When Hf2Pt2S7Se [#8] is calculated with r2SCAN, the V/N is 21.5 Å³ per atom.
When MgHfO3 [#161] is calculated with PBE, the D_calc is 7.195 g/cm³, the average nearest-neighbor distance is 2.044 Å, the a-axis lattice constant is 5.294 Å, the cell length c is 14.30 Å and the ⟨d⟩ from the Mg site to its 3 NNs is 2.065 Å.